DFT results

RhPdBaGe2 (space group C2, #5) was studied in MACE-MPA-0 (machine-learned potential) (remark: doubtful), where its energy relative to the I-4m2 ordering equals -17.87 meV atom⁻¹.
Within GGA-PBEsol, Ti2Fe3Al (space group P4/mmm) (on the lattice of V2Fe3Al) (remark: doubtful: the average over energy may be far from the value at the Fermi level itself, and can even change the other way) is found to have an electronic DOS in a window of about ±0.2 eV centered on the Fermi energy of 0.824 states/eV per atom.
Within PET-OMAD-S+D3(BJ) (machine-learned potential), Bi2Ge2O7 (space group Fd-3m, #227) (+2.4% uniaxial strain along [001], other dimensions held) is found to have an elastic strain energy of 6.055 meV atom⁻¹ and a σ_uniaxial (tensile > 0) of 6.768 GPa.
Within PET-OMat-S (machine-learned potential), AuOsSc2 (space group P4/mmm, #123) is found to have a K0 of 120 GPa.